- LaPtGa2Al in Imm2: DFT-PBEsol bulk modulus 100 GPa